Calculated properties

reaction Ni(CH2CHCH2)(Cp)* → Ni(CH2CHCH)(Cp)* + H* on Ni-terminated δ-Ni2Si(100) (axes b < a < c) precovered with 1.9 CH2CHCH2 per nm², surface cell area 1.05 nm² / harmonic transition-state theory on r2SCAN+rVV10//rev-vdW-DF2 (remark: the same calculation in rev-vdW-DF2 missed its lab check on clean surfaces' barriers; the layer rearranges into a higher form than its reference, and a lower one may exist; an adsorbate's ring lies on the surface, and has nearly left its metal; may be too fast, as any rise to the separated fragments isn't counted) / decadic logarithm of the forward rate coefficient in s⁻¹ at 200 °C 6.1 / decadic logarithm of the forward rate coefficient in s⁻¹ at 300 °C 7.4 / decadic logarithm of the forward rate coefficient in s⁻¹ at 400 °C 8.2
Pbcn ZrO2 (010) slab in vacuum (6 cation layers), orientation given for a 5.0 × 5.6 × 5.2 Å bulk cell, each surface carrying 1 adsorbed H2O per 26 Å² / HSE06 on r2SCAN+rVV10 geometries (remark: not checked against measurements; the Pbcn crystal isn't quite a minimum; it may have no barrier to the lower form; sensitive to the arrangement of H; only metastable) / absolute vacuum-level difference between the two surfaces 0.01 eV
the gas-phase oxidative addition Mo(EtCp)2 + CH3CH2I → Mo(C2H5)(EtCp)2I / ωB97M-V//ωB97X-D3(BJ) / Eckart κ(T) at T = 100 °C for the highest TS of the reaction on the singlet surface 1.1 / Eckart κ(T) at T = 200 °C for the highest TS of the reaction on the singlet surface 1.1 / Eckart κ(T) at T = 300 °C for the highest TS of the reaction on the singlet surface 1 / Eckart κ(T) at T = 400 °C for the highest TS of the reaction on the singlet surface 1
Mo(110) surface with a 1/2 ML (2×1) oxygen overlayer in threefold sites, N atom (in C3H8N; bonded to 2 C, and to 2 Mo of the surface) of reacted Hf(NEtMe)4 (split into C9H24HfN3 (on Mo and O) and C3H8N (on Mo)), surface concentration Γ = 0.55 nm⁻² / PBEsol ΔSCF on r2SCAN+rVV10 geometries (remark: not checked against measurements; other products may be lower) / core-level N 1s binding-energy shift (relative to N bonded to 2 C and Hf in gaseous Hf(NEtMe)4, after adding the adsorbate-free surface's work function) 0.55 eV
gaseous SiF4(NHMe2), name: (dimethylamine)tetrafluorosilicon / G0W0@ωB97X-D3(BJ)//ωB97X-D3(BJ) / negative of the energy of occupied level 1 relative to vacuum, counted from the highest, degenerate levels grouped 12.1 eV / negative of the energy of occupied level 2 relative to vacuum, counted from the highest, degenerate levels grouped 14.1 eV / negative of the energy of occupied level 3 relative to vacuum, counted from the highest, degenerate levels grouped 14.4 eV / negative of the energy of occupied level 4 relative to vacuum, counted from the highest, degenerate levels grouped 14.8 eV / negative of the energy of occupied level 5 relative to vacuum, counted from the highest, degenerate levels grouped 15.1 eV / negative of the energy of occupied level 6 relative to vacuum, counted from the highest, degenerate levels grouped 15.2 eV
Ag solute at the fcc Ir Σ3 (112)[1-10] STGB, solute in place of Ir, solute density per area 5.52 nm⁻² / DFT-r2SCAN / closest Ag-Ir approach 2.71 Å / d_min(Ag-Ag) 2.72 Å / Q_Bader of solute Ag 0.19 e / increase in normal expansion over the pure, solute-free grain boundary 0.09 Å
protonolysis reaction Al(NH2)2Cl(g) + NH3(g) → Al(NH2)3(g) + HCl(g) / collision-limit rate theory on ωB97M-V//ωB97X-D3(BJ) (remark: this method missed its lab check on rates; no saddle was found, and the real rate may be far lower) / base-10 logarithm of an upper bound on the probability of reaction per collision (100 °C, high-pressure limit) -11.4 / base-10 logarithm of an upper bound on the probability of reaction per collision (200 °C, high-pressure limit) -9.0 / base-10 logarithm of an upper bound on the probability of reaction per collision (300 °C, high-pressure limit) -7.5 / base-10 logarithm of an upper bound on the probability of reaction per collision (400 °C, high-pressure limit) -6.4
the gas-phase addition MoOCl3 + N2H4 → Mo(NH2NH)(OH)Cl3 / ωB97X-D3(BJ) / entropy of activation at 298 K and 1 bar (doublet pathway, from separated reactants) -193.5 J/(mol K) / ΔZPE‡ (doublet, relative to separated reactants) -2.9 kJ/mol
3C-SiC, B replacing Si, total magnetic moment 1 μB for q = 0 and 0 μB for q = -1 / DD-r2SCAN (remark: from an extrapolated curve; such barriers missed their lab check, and real ones can be far lower) / Eb (Marcus), electron capture, q = 0 0.25 eV / classical hole capture barrier at charge -1 from the configuration coordinate diagram 0.01 eV / Marcus barrier for valence-band hole capture by the -1 charge state 0.03 eV
In-Ga-Zn oxide (amorphous, 5:1:6 metal atomic ratio), Zn atom (with a share of the trapped electrons; neighbours O at 1.95, 1.97 and 2.12 Å; nearest metal Zn at 2.60 Å; 1.74 Å from the defect) at an O vacancy (charge 0; the missing O was bonded to 4 Zn; nearest metals Zn at 1.5 Å, Zn at 1.6 Å, Zn at 1.7 Å, Zn at 2.9 Å and Zn at 3.2 Å) / HSE06 on r2SCAN geometries (remark: such values missed their lab check; a learned potential made the glass) / ⁶⁷Zn C_Q 20.0 MHz / asymmetry parameter of the nuclear quadrupole interaction 0.26
C on Si's site near the interface of Si4O5N2 on Si(001), 1.5 Å into the amorphous Si4O5N2 from interface 2, at a site bonded to 1 N + 3 O / DFT-HSE06 (remark: one site in one model; shallow levels aren't counted) / charge state of lowest formation energy over the whole Si band gap 0.00 e
HF-mediated Ga–N bond scission in the GaN model cluster Ga(OH)F(H2O)-NHGa(OH)2(H2O) in water, pathway with the entering group first bound to the metal, at 1 M etchant with 3 more explicit waters / LC-ωPBE-D3(BJ)/SMD//B3LYP-D4 (remark: this method missed its lab check; the change with temperature is unreliable; the metal has fewer neighbors than in many solids, so may react far more easily than its film; the metal may hold too few waters; ωB97M-V's barriers on metals are below measured ones; forms with a further bridge, which can be much lower, were left out) / lg(k/s⁻¹) per bond from Eyring theory at 80 °C and c(etchant) = 1 mol/L 3.1
In-Ga-Zn oxide (amorphous, 3:1:1 metal atomic ratio), Ga atom (neighbours O at 1.87, 1.87, 1.93, 1.93 and 2.09 Å; nearest metal Zn at 2.92 Å), defect-free quenched configuration #7 / DFT-r2SCAN (remark: not checked against measurements; a learned potential made the glass) / Ga 1s binding energy shift in the initial-state approximation, relative to the Ga mean in the pristine film -0.26 eV
rhombohedral Bi2Te3, Si replacing Te, site 6c, coordination 3 Bi + 2 Te, d_mean = 3.36 Å / r2SCAN+rVV10 with HSE06 band edges (remark: unreliable, as a larger cell changes the relaxation energy greatly; this method missed its lab check on levels) / relaxation energy E_rel (electron capture, initial charge +4) 0.12 eV / mean energy of the phonons coupled to electron capture by a center of charge +4 10 meV
amorphous In-Ga-Zn oxide (In:Ga:Zn = 1:3:6), Zn atom (bonded to 4 O; 3.68 Å from the defect) at interstitial H (charge -1; as H on metal; nearest metals Zn at 1.7 Å, Ga at 1.7 Å, Zn at 2.5 Å, Zn at 2.9 Å and Zn at 3.1 Å) / LAK on r2SCAN geometries (remark: such values missed their lab check; a learned potential made the glass; usually not the lowest form at this charge) / ⁶⁷Zn C_Q 30.5 MHz
In-Ga-Zn oxide (amorphous, 10:1:1 metal atomic ratio), O atom (neighbours Ga at 1.84 Å (which has 4 O), In at 2.05 Å (6 O), In at 2.10 Å (5 O); 3.77 Å from the defect) at interstitial H (charge -1; as H on metal; nearest metals Zn at 1.9 Å, Ga at 2.0 Å, In at 2.1 Å, In at 3.1 Å and In at 3.1 Å) / LAK on r2SCAN geometries (remark: such values missed their lab check; a learned potential made the glass; usually not the lowest form at this charge) / ¹⁷O quadrupole coupling C_Q (eQV_zz/h) 4.02 MHz / asymmetry parameter of the nuclear quadrupole interaction 0.36
interstitial H near the interfaces of the HfO2/SiO2 stack on Si(110), 1.8 Å into the amorphous SiO2 from interface 1, the upper (110) face of Si against SiO2, bonded to 1 O at charge +1, bonded to 1 Hf + 1 Si at charge -1 / HISS (remark: one site in one model; a metastable level in HSE06; the H stays a proton, with its electrons on the stack's own atoms; its depth differs with its charge; the same calculation in HSE06 missed its lab check) / thermodynamic transition level ε(0/-1) relative to the Si valence band maximum 0.29 eV
bilayer of a-Al2O3 on top of a-In3GaZn2O8, In atom (bonded to 5 O at 2.20 to 2.46 Å and 1 Al at 2.89 Å; 1.8 Å from the defect's centre; 1.0 Å into the amorphous In3GaZn2O8 from the interface) at an O vacancy (charge 0; 0.6 Å into the amorphous In3GaZn2O8 from the interface) in a stack / HSE06 ΔSCF (remark: atoms' shifts narrowly missed their lab check; one small model of the interface) / In 3d core-level shift (CLS) referenced to the same atom in the defect-free cell -0.51 eV
clean TaC(100) surface with an adsorbed Zn_4 cluster, most stable three-dimensional or standing geometry / r2SCAN+rVV10 / min. d(Zn–Zn), intracluster 2.44 Å / shortest distance to a surface C atom 2.08 Å / net Bader charge of the cluster 0.01 e / Hirshfeld net spin population N↑ − N↓ of the cluster 0.0 μ_B / cluster/support interaction energy with the isolated cluster kept at its adsorbed geometry (positive for attraction) 2.93 eV
Y segregated to the coincidence interface between Mo(110) and TiN(001), one impurity atom per 0.84 nm², near-coincidence match of 12:10 surface cells, in-plane rotation 26.2°, misfit accommodated by straining TiN -1.9% and -4.1% / DFT-r2SCAN (remark: this method missed its lab check; an idealized interface, with no sites tried inside the TiN; the fracture surfaces are metastable) / Rice-Wang strengthening energy per solute atom (positive = strengthening, negative = embrittling), solute remaining on the Mo surface -1.69 eV / ΔW_sep (solute on the Mo fracture surface) -0.32 J m-2
gas-phase ligand exchange NiH(tmeda)Cl + SiH4 → NiH2(tmeda) + SiH3Cl, tmeda: tetramethylethylenediamine / ωB97X-D3(BJ) (remark: a ground state's spin is unsure) / activation entropy ΔS‡ at 298 K and 1 bar for the singlet pathway from isolated reactants -177.6 J/(mol K) / ΔZPVE from the separated reactants to the singlet TS 13.0 kJ/mol
near-interfacial V_O defect with one F atom added, a-ZrO2 on a-Al2O3, depth in a-Al2O3 = 0.1 Å, relative to interface 1 / DFT-r2SCAN (remark: one site in one model; not checked against measurements) / F binding energy at fixed charge state q = +1 (free-atom reference, positive = bound) 7.35 eV / F binding energy at fixed charge state q = 0 (free-atom reference, positive = bound) 6.20 eV / fluorine binding energy (positive when bound, relative to the free atom) for EF at the bottom of the conduction band of amorphous ZrO2 6.20 eV
Pbcn Hf0.5Zr0.5O2 (010) slab in vacuum (6 cation layers), indices based on a 4.9 × 5.7 × 5.2 Å unit cell, layered Hf/Zr ordering, 2 adsorbed H2O per face, 26 Å² surface cell / HSE06 on r2SCAN+rVV10 geometries (remark: not checked against measurements; the bare film is only metastable; it may have no barrier to the lower form; sensitive to the arrangement of H; only metastable) / ionization energy shift with respect to the bare film (referenced to the bulk band edge, average of both faces) -1.27 eV
the gas-phase insertion MoBr4 + SiH2 → Mo(SiH2Br)Br3 / CCSD(T)//ωB97X-D3(BJ) (remark: the same calculation in ωB97M-V missed its lab check on transition metals' reaction enthalpies) / ΔH_rxn at 298 K -229.0 kJ/mol